DFT results

compound; case; functional; remark; electronic reaction energy ΔE_r [eV]; reaction free energy at 200 °C with each gas at 1 bar [eV]; reaction free energy at 300 °C with each gas at 1 bar [eV]; reaction free energy at 400 °C with each gas at 1 bar [eV]
5 MoI₄(g) + 16 SiH₂I₂(g) → Mo₅Si₃(s) + 13 SiI₄(g) + 16 H₂(g); -; r²SCAN+rVV10//rev-vdW-DF2; this method missed its lab check, putting depositions too far uphill; -10.43; -12.54; -12.89; -13.27
the reaction 1/2 [NiCl2]2(g) + 2/3 SiH3CH3(g) → Ni(s) + 2/3 SiCl3CH3(g) + H2(g); -; rev-vdW-DF2; this method missed its lab check, putting depositions too far uphill; -2.64; -2.67; -2.68; -2.68
reaction Co(tmeda)Cl2(g) + 2 Zn(C2H5)2(g) → Co(s) + 2 Zn(C2H5)Cl(g) + CH3N(CH3)CHCHN(CH3)CH3(g) + C2H4(g) + C2H6(g) + H2(g); tmeda: tetramethylethylenediamine; RPBE//rev-vdW-DF2; this method missed its lab check, putting depositions too far uphill; -0.62; -2.97; -3.39; -3.80
reaction Ru(dmpd)2(g) + H2(g) → Ru(s) + 2 Hdmpd(g); Hdmpd: 2,4-dimethyl-1,3-pentadiene, dmpd: 2,4-dimethylpentadienyl; rev-vdW-DF2; this method missed its lab check, putting depositions too far uphill; -1.22; -1.63; -1.75; -1.87